Simulation summary

We ran r2SCAN molecular dynamics on the recoil ejection of TiH from the surface of (100) surface of TiN, initially bare, with 5.6 hydrogen atoms added per square nanometer (TiH (bridging ligands included) given a 9.044 eV kick normal to and out of the surface, 4 Ti-N and 3 H-Ti bonds to the surface, Ti lying 2.37 Å below the top atom, 0.71 nm² lateral cell, 0 K, one MD run) and found that its restoring force on the TiH group at t = 97.67 fs is 1.09 eV/Å, its restoring force on the TiH group at t = 127.53 fs is 0.54 eV/Å and its restoring force on the TiH group at t = 161.4 fs is 0.60 eV/Å.